Calculated properties

Al0.5625Ga0.4375N/GaN on Al0.5625Ga0.4375N(0001) | HSE06 + SOC (remark: this method failed a lab check: barrier for holes) | hole barrier from the first layer into the second: -0.509 eV
Cu(111) bonded to Li2CO3(001) | r²SCAN+rVV10 (remark: this method failed a lab check: a work of adhesion's change between two substrates) | work of separation: 0.41 J/m² | work of adhesion (at most twice the metal's surface energy): 0.41 J/m² | contact angle: 141 degrees
fluorite ThO2(111)/PbFCl-type LaSF(001) | r²SCAN+rVV10 with HSE06 band edges | valence offset (film less substrate): -1.03 eV | conduction offset (film less substrate): 2.65 eV
tetragonal AgAlS2(101)/zinc-blende BeTe(110) | r²SCAN+rVV10 with HSE06 band edges | valence offset (film less substrate): -0.83 eV | conduction offset (film less substrate): -0.02 eV
SiGe(110)/OsB2 interface | r²SCAN with HSE06 band edges (remark: this method failed its lab check) | electron barrier: 0.79 eV | hole barrier: 0.24 eV
Fddd RuGa2(111) on Pbam Bi2Al4O9(010) | r²SCAN+rVV10 with HSE06 band edges | valence offset (film less substrate): 2.86 eV | conduction offset (film less substrate): -0.41 eV
interfacial Co_Ti in the C49-TiSi2(131)/Si(111) contact, impurity sheet density 1.3×10¹⁴ cm⁻² | HSE06 (remark: another sort of site lies lower; a nearly equal site gives another shift; an idealized interface; the same calculation in r2SCAN failed its lab check) | segregation energy (from the interior of C49-TiSi2): -1.45 eV | shift of the electron barrier (doped less clean): -0.15 eV
Hf5Ga3 on Si(110) | r²SCAN | interface energy: -0.28 J/m²
cubic La2O3(110)/rhombohedral KTbS2(10-11) | r²SCAN+rVV10 | work of separation: 0.75 J/m² | shortest distance across: 2.26 Å | interface dipole: -1.67 eV
film of tetragonal TaTe4(100) on orthorhombic YCuS2(100) | r²SCAN+rVV10 with HSE06 band edges (remark: this method failed a lab check: a barrier's change between two metals on one substrate) | electron barrier: 1.78 eV | hole barrier: 0.87 eV
Bi(0001) bonded to CaSnO3(001) | r²SCAN+rVV10 (remark: this method failed a lab check: a work of adhesion's change between two substrates) | work of separation: 0.47 J/m² | work of adhesion (at most twice the metal's surface energy): 0.47 J/m²
orthorhombic Pd3S(110)/sulvanite-type Cu3VSe4(110) | r²SCAN+rVV10 | shortest distance across: 2.38 Å | interface dipole: -0.65 eV
junction between Ga0.8125In0.1875P and GaP0.125As0.875, (110) orientation, at the in-plane lattice constant of AlAs0.5P0.5 | HSE06 + SOC | electron barrier from the first layer into the second: -0.157 eV | hole barrier from the first layer into the second: -0.482 eV | calculated first layer's gap: 2.177 eV | calculated second layer's gap: 1.538 eV
trigonal CaSb2O6(10-11)/tetragonal SrWO4(101) | r²SCAN+rVV10 | work of separation: 1.21 J/m² | shortest distance across: 2.05 Å | interface dipole: 1.50 eV
rhombohedral MnTiO3(0001)/hexagonal BaAgP(0001) | r²SCAN+rVV10 | work of separation: 1.09 J/m² | shortest distance across: 2.53 Å | interface dipole: 1.16 eV
orthorhombic antiperovskite Sr3SiO(010)/tetragonal Ba3SiO5(001) | r²SCAN+rVV10 | work of separation: 2.39 J/m² | shortest distance across: 2.49 Å | interface dipole: 2.94 eV